Simulation summary

HSE06 band edges on the r2SCAN+rVV10 line-up run on a shorted capacitor of polar (Pca21) Hf0.5Zr0.5O2 (001) between Si-ended CoSi2(001) electrodes, 8 cation planes thick, ordered alloy, fluorite-type CoSi2 strained to fit the film, abrupt single-domain model, polarization counted from cubic fluorite, with 1/2 O added and 1/2 H added for each outermost cation at its top interface, polarized toward the top interface (remark: this method missed its lab check; the electrode is strained by up to 5.1%; an electrode reconstructed; electrons in the film probably pin an interface's barrier) finished: conduction-band offset from the electrode Fermi level (P away from the interface) = 1.82 eV, electron barrier height for polarization directed toward the interface = 0.80 eV, p-type SBH (polarization away from the interface) = 3.92 eV, hole barrier height for polarization directed toward the interface = 4.94 eV
optB88-vdW//rev-vdW-DF2 run on the reaction cyclo[CCH2CH2CHCHCHCH2CH]* → cyclo[CCH2CH2CCHCH2CHCH]* + H* on Ir(100) (remark: not checked against measurements) finished: reaction energy E_rxn, non-interacting separate adsorbates = -0.13 eV
hybrid DFT (HSE06) run on c-boron nitride, Si-H pair (Si_B–Hᵢ), charge +1, spin 1/2, about C3v symmetry, nucleus: N with 4 B at 1.57 Å, 3.16 Å from the atom with the most spin, mean of 3 alike (remark: this charge is never the stable one) finished: smallest-magnitude principal value of the ¹⁴N hyperfine tensor = 4.34 MHz, intermediate-magnitude principal value of the ¹⁴N hyperfine tensor = 4.35 MHz, A(¹⁴N) principal value (largest in magnitude) = 4.88 MHz, core-polarization correction to the ¹⁴N Fermi-contact hyperfine coupling = 0.08 MHz
r2SCAN+rVV10 run on alpha-cristobalite SiO₂ (101) surface carrying 4.9 × 10¹⁴ single silanols/cm², band of the symmetric C-H stretch of CH3 bonded to Si (2 modes per cell) at the reacting site after the step O-H* + SiMe3(OMe) → O-SiMe2(OMe)* + CH4, 1.6 nm² per periodic cell (remark: not checked against measurements; the product may have lower forms) finished: IR intensity per cell with the field normal to the surface = 4.8 km/mol